{"compound": "isolated slab with 8 metal-atom layers built from bulk P21/c HfO₂ in the (110) orientation", "system": "uncapped, biaxial strain: -3%", "method": "r2SCAN on r2SCAN+rVV10 geometries", "remark": "not checked against measurements", "γ_surf (mean of both faces, relative to the equally strained crystal) [J/m^2]": 1.83, "ΔE vs. unstrained bulk m-phase (P21/c) [meV per cation]": 597.4, "bulk energy change from the unstrained monoclinic (P21/c) phase to the parent crystal at the slab's strain [meV per cation]": 89.7, "unsigned vacuum potential jump ΔV_vac between opposite faces [eV]": 0.00}
{"compound": "freestanding (110)-oriented tetragonal Hf₀.₅Zr₀.₅O₂ (P42/nmc) thin film with a thickness of 6 cation layers", "system": "indexed using lattice parameters 3.6, 3.6 and 5.2 Å, alternating planes of hafnium and zirconium, uptake of 2 H₂O per 26 Å² cell on each face", "method": "r2SCAN+rVV10", "remark": "this method missed its lab check; it may have no barrier to the lower form; only metastable", "γ_surf (mean of both faces, relative to the crystal and free H2O at 0 K) [J/m^2]": -0.24, "E_ads per H₂O on the clean slab (negative if exothermic) [eV]": -1.990}
{"compound": "a free-standing (100) film of 6 cation layers cut from antipolar orthorhombic (Pbca) ZrO2", "system": "indexed on a 10.1 × 5.3 × 5.1 Å cell, with 1 HF taken up on each face per 27 Å² cell", "method": "one-shot HSE06 on r2SCAN+rVV10 orbitals and geometries", "remark": "not checked against measurements", "γ_surf (mean of both faces, relative to the crystal and free HF at 0 K) [J/m^2]": 0.46, "excess energy over the bulk monoclinic (P21/c) polymorph and free HF molecules at 0 K [meV per cation]": 181.8, "parent-crystal ΔE vs. bulk monoclinic (P21/c) [meV per cation]": 54.5, "E_ads per HF on the clean slab (negative if exothermic) [eV]": -2.167}